Calculated properties

Calculations on As at the Te position (As_Te) in a sheet of MoTe2 (x_As = 12.5%) with DFT-r2SCAN (remark: doubtful) yield an electron affinity χ of 5.08 eV.

With DFT-PBE, we obtain for the (11-20) surface of Y2Ni2BiSb (space group R3m) (9.1 Å film) an electron affinity χ of 3.43 eV.

With DFT-PBE, we obtain for a (11-20) slab of A-type Y2O3 (film thickness 5.5 Å) an electron affinity χ of 1.72 eV. As measured, Y2O3 (Ia-3) has an electron affinity of 1.84 eV.

With DFT-PBEsol, we obtain for a sheet of Sc2Sb6SeSTe10 (remark: doubtful) an electron affinity χ of 4.11 eV.

With PBE+D3(BJ), we obtain for a 2D sheet of Mo2WS2Se4 (space group #8) (2-layer slab) (remark: doubtful) an electron affinity χ of 3.85 eV.

With r²SCAN+rVV10, we obtain for a sheet of Hf2PSeSCl (remark: doubtful) an electron affinity χ of 5.08 eV.

Calculations on a (11-20) slab of NbTaLi2O6 (space group #148) (film thickness 10.3 Å) with r²SCAN+D3(BJ)-ATM yield an electron affinity χ of 3.65 eV.

Calculations on a 2D sheet of 6H-CdI2 (space group #164) (3-layer slab) with HSE06+D3(BJ) yield an electron affinity χ of 3.74 eV.